First-principles data

Calculations on LaYNi2Au (Amm2) (1 + 1 superlattice) with r2SCAN yield an avg. distance from Y to its 10 NNs of 3.021 Å.